Simulation summary

[binary-encounter-Bethe (BEB) theory on G0W0 levels//ωB97X-D3(BJ)] gaseous GaH3(AsH3), name: (arsine)trihydridogallium (remark: not checked against measurements): total electron-impact ionization cross section at 100 eV = 9.26 Å², total electron-impact ionization cross section at 200 eV = 7.17 Å², total electron-impact ionization cross section at 500 eV = 4.28 Å², total electron-impact ionization cross section at 1000 eV = 2.66 Å²
[binary-encounter-Bethe (BEB) theory on G0W0 levels//ωB97X-D3(BJ)] gaseous HfF4(AsH3), name: (arsine)tetrafluorohafnium (remark: not checked against measurements): total electron-impact ionization cross section at 100 eV = 12.8 Å², total electron-impact ionization cross section at 200 eV = 11.1 Å², total electron-impact ionization cross section at 500 eV = 7.06 Å², total electron-impact ionization cross section at 1000 eV = 4.42 Å²
[binary-encounter-Bethe (BEB) theory on G0W0 levels//ωB97X-D3(BJ)] gaseous Nb(NtBu)F3, name: (tert-butylimido)trifluoroniobium (remark: not checked against measurements): total electron-impact ionization cross section at 100 eV = 20.5 Å², total electron-impact ionization cross section at 200 eV = 17.2 Å², total electron-impact ionization cross section at 500 eV = 10.6 Å², total electron-impact ionization cross section at 1000 eV = 6.55 Å²
[binary-encounter-Bethe (BEB) theory on G0W0 levels//ωB97X-D3(BJ)] gaseous ZnEt(OSiH3), name: ethyl(siloxo)zinc (remark: not checked against measurements): total electron-impact ionization cross section at 100 eV = 14.2 Å², total electron-impact ionization cross section at 200 eV = 11.8 Å², total electron-impact ionization cross section at 500 eV = 7.38 Å², total electron-impact ionization cross section at 1000 eV = 4.63 Å²